Simulation summary

1. CdPbSeTe (space group R3m, no. 160), biaxially strained by +3% in the ordered crystal's own (0001) plane: PBEsol length of lattice vector a 4.401 Å, cell parameter along the c axis 20.18 Å